compound	space group	system	theory	remark	result
magnesium selenide (MgSe)	R3m, No. 160	-	PET-MAD-S 1.6 (machine-learned potential)	-	volume per atom 26.4 A^3/atom
PtIr$_{2}$CuAl$_{4}$	P4mm, No. 99	-	HSE	-	density of states within about 0.2 eV of the Fermi energy 0.211 states/eV per atom
Cu3ZnN	Pm-3m	-	mBEEF	-	E$_{form}$ 0.32 eV/atom
Ca$_{2}$PdAu	Fm$\bar{3}$m, No. 225	+1% biaxial strain in the (110) plane, other dimensions held	HSE	-	calculated energy band gap 0.00 eV
LiMn3S4F2	P-3m1	-1% uniaxial strain along [11-20]	PBEsol+DMFT	-	maximum PM-phase persistent d-shell moment 4.636 μB; maximum equal-time d-shell moment 4.674 μB
CuAgHgSnSe$_{4}$	I$\bar{4}$, No. 82	-	r²SCAN	-	length of lattice vector a 6.009 Å; c 11.67 Å; density 6.356 g/cm³; average nearest-neighbour interatomic distance 2.492 Å
TiPdGe	P$\bar{6}$2m, No. 189	+1.2% biaxial strain in the (0001) plane	SevenNet-0 (machine-learned potential)	-	lowest zone-center optical phonon frequency (negative if imaginary) 56.66 cm-1
Mg$_{6}$SeTe$_{5}$	R3, No. 146	+3% biaxial strain in the (10-10) plane, other dimensions held	PET-OMat-S (machine-learned potential)	without LO-TO splitting	top zone-centre optical mode 247 cm-1
Zr$_{2}$Ti$_{2}$GeSi	P4mm, No. 99	-	HISS	-	calculated energy band gap 0.00 eV
TaNi$_{5}$	Cmmm, No. 65	-	r2SCAN+rVV10	-	E$_{form}$ -0.20 eV/atom
Sn$_{5}$Si	P$\bar{6}$2m, No. 189	-	r²SCAN	-	density 6.834 g/cm³; average nearest-neighbour interatomic distance 3.202 Å; length of lattice vector a 5.635 Å; c 5.493 Å; average nearest-neighbor distance at the 12-coordinate Sn site 3.294 Å
AsSb$_{3}$Se$_{4}$Te$_{2}$	Pm, No. 6	-	HSE06+D3(BJ)	-	E$_{form}$ -0.15 eV/atom